Computed values

clean m-HfO2(-111), ligand transfer O* + BBr3 → O-BBr2* + Br*, which hands Br to a top Hf atom (originally bonded to 6 O), 1.31 nm² cell
functional: r2SCAN+rVV10
remark: not checked against measurements
adsorption energy before reaction (negative if bound): -3.19 eV
reaction energy (from the separated reactants to the product): -3.19 eV

(2×1) Si0.5Ge0.5(100) with one hydrogen atom chemisorbed on each atom of the surface dimers, etch step (*GeH)(*Si)2SiH + HCl(g) → (*GeH)(*Si)SiHCl + *SiH (HCl breaking the Si-Si back bond), at the Si that starts bonded to H at 1.49, Si at 2.35, Si at 2.36 and Ge at 2.46 Å, whose 2.36 Å bond breaks, 1.22 nm² cell
functional: rev-vdW-DF2//r2SCAN+rVV10
remark: not checked against measurements; one random arrangement of the alloy
adsorption energy before reaction (negative if bound): -0.18 eV
reaction energy (from the separated reactants to the product): -0.31 eV

Si(110) with a single hydrogen atom chemisorbed on each first-layer silicon atom, etch step (*Si)(*SiH)2SiH + HF(g) → (*Si)(*SiH)SiHF + *SiH2 (HF breaking the Si-Si chain bond), 1.25 nm² cell
functional: rev-vdW-DF2//r2SCAN+rVV10
remark: not checked against measurements
adsorption energy before reaction (negative if bound): -0.14 eV
reaction energy (from the separated reactants to the product): -0.14 eV

bare α-Al2O3(0001), etch step *Al + *OH + HCl(g) → *Al-Cl + H2O(g) (HCl turning OH into H2O; once the site has reacted with 1 HCl), 1.37 nm² cell
functional: HSE06-D3(BJ)//r2SCAN+rVV10
remark: not checked against measurements
adsorption energy before reaction (negative if bound): -0.94 eV
reaction energy (from the separated reactants to the separated products): 0.59 eV
reaction energy (from the separated reactants to the adsorbed products, before desorption): -0.88 eV
desorption energy of the gaseous product: 1.47 eV

Ge(110)-H surface, reaction PH3(g) + H* → PH2* + H2(g) (exchange with a surface group; the two bonds swap partners) at a surface Ge atom, 1.36 nm² cell
functional: RPBE//r2SCAN+rVV10
remark: not checked against measurements
adsorption energy before reaction (negative if bound): 0.07 eV
reaction energy (from the separated reactants to the separated products): -0.01 eV
reaction energy (from the separated reactants to the adsorbed products, before desorption): 0.00 eV
desorption energy of the gaseous product: -0.01 eV

pristine AlN(10-10), etch step *NH + HBr(g) → Br (on 1 Al) + *NH-H (HBr splitting its H-Br bond; once the site has reacted with 1 HBr), 0.93 nm² cell
functional: RPBE//r2SCAN+rVV10
remark: not checked against measurements
adsorption energy before reaction (negative if bound): -0.24 eV
reaction energy (from the separated reactants to the product): -1.68 eV

fluorinated monoclinic ZrO2(-111), with 18.0 F per nm², etch step *ZrF4 + HF(g) → *ZrF4-F + H (on 1 O) (HF splitting its H-F bond), at a site with one Zr that starts bonded to O at 1.97, O at 1.99, O at 2.24, F at 2.02, F at 2.07, F at 2.16 and F at 2.36 Å, 1.33 nm² cell
functional: r2SCAN+rVV10
remark: not checked against measurements; the surface is metastable, as it has a lower form
adsorption energy before reaction (negative if bound): -0.79 eV

H-covered InN(0001)-2×2 with N adatoms, reaction H(g) + H* → H2(g) (abstraction by a radical) at a surface N adatom, 1.30 nm² cell
functional: HSE06-D3(BJ)//r2SCAN+rVV10
remark: not checked against measurements
adsorption energy before reaction (negative if bound): 0.02 eV
reaction energy (from the separated reactants to the separated products): 0.33 eV
reaction energy (from the separated reactants to the adsorbed products, before desorption): 0.26 eV
desorption energy of the gaseous product: 0.07 eV